Simulation summary

compound; symmetry; method; result; experimental value
AgLiO₂; Cmme, No. 67; r²SCAN; ΔHf -0.84 eV/atom; -
potassium fluoborate (KBF₄); Cmcm, No. 63; r²SCAN0; ΔHf -3.33 eV/atom; KBF4 (Pnma): formation enthalpy -1882 kJ/mol (298 K)
marcasite-type ruthenium diphosphide; -; r²SCAN; electronic part of the relative permittivity at the r²SCAN level 17.41; -
Fe₂LuO₄; P2/m, No. 10; r²SCAN+U+rVV10; ΔHf -2.42 eV/atom; -
rhombohedral barium bismuth oxide; R-3, No. 148; HSE; theoretical band-gap energy 0.76 eV; -
FeSiTi; P-62m, No. 189; r²SCAN; "shear modulus 99 GPa; E-modulus 247 GPa"; -
BaLu₂O₅Zn; Immm, No. 71; r²SCANh; average volume per atom 13.3 A^3/atom; -
NaTaCl6; R-3; GGA-PBE; net magnetic moment μ 0.00 μB per atom; -